At the DFT-r2SCAN level, AuHfPt2 (I4/mmm) (remark: without LO-TO splitting) shows a highest-frequency Γ mode without LO–TO splitting of 147 1/cm.

According to DFT-PBEsol, CSiTi2 (Pmn21) (remark: without LO-TO splitting) has a highest-frequency Γ mode without LO–TO splitting of 568 1/cm.

At the DFT-PBEsol level, Rh3Sn (I4/mmm) (-2% (100) biaxial strain) (remark: without LO-TO splitting) shows a highest-frequency Γ mode without LO–TO splitting of 239 1/cm.

At the DFT-r2SCAN level, BaCu2O2 (I41/amd) (remark: without LO-TO splitting) shows a highest-frequency Γ mode without LO–TO splitting of 612 1/cm.

At the DFT-PBEsol level, BrCl3Cs2Sn (I4mm) (remark: without LO-TO splitting) shows a highest-frequency Γ mode without LO–TO splitting of 171 1/cm.

At the DFT-r2SCAN level, MgAg2SnS4 (P-42m) (-1% biaxial strain in the (001) plane) (remark: without LO-TO splitting) shows a highest-frequency Γ mode without LO–TO splitting of 352 1/cm.

According to DFT-PBEsol, Bi3GaHf2 (P-4m2) (-3% (001) biaxial strain) (remark: without LO-TO splitting) has a highest-frequency Γ mode without LO–TO splitting of 202 1/cm.

According to DFT-r2SCAN, Hg2Mg3S6Zn (P3m1) (remark: without LO-TO splitting) has a highest-frequency Γ mode without LO–TO splitting of 406 1/cm.

At the PET-OMAD-S (machine-learned potential) level, TaTiW2 (Pm) (remark: without LO-TO splitting) shows a highest-frequency Γ mode without LO–TO splitting of 244 1/cm.

According to DFT-PBEsol, Al2CuPt (P-6m2) (remark: without LO-TO splitting) has a highest-frequency Γ mode without LO–TO splitting of 342 1/cm.

At the DFT-PBEsol level, As2CuSb (I-42d) (remark: without LO-TO splitting) shows a highest-frequency Γ mode without LO–TO splitting of 243 1/cm.

According to PET-OMAD-S (machine-learned potential), Al2As6BGa3 (P3m1) (+1.6% equibiaxial strain in (0001), other strain components zero) (remark: without LO-TO splitting) has a highest-frequency Γ mode without LO–TO splitting of 610 1/cm.

At the N12 level, Se2SnTe2Zn2 (P2) (remark: without LO-TO splitting) shows a highest-frequency Γ mode without LO–TO splitting of 212 1/cm.

At the DFT-HSE06 level, GaIr2Sc (Fm-3m) (+2% (110) biaxial strain) (remark: without LO-TO splitting) shows a highest-frequency Γ mode without LO–TO splitting of 298 1/cm.

According to MACE-MPA-0 (machine-learned potential), BaMgSr2 (P4/mmm) (remark: without LO-TO splitting) has a highest-frequency Γ mode without LO–TO splitting of 152 1/cm.

At the PET-MAD-S 1.6+D3(BJ) (machine-learned potential) level, In4SSe3 (R3m) (0.5 GPa) (remark: without LO-TO splitting) shows a highest-frequency Γ mode without LO–TO splitting of 279 1/cm.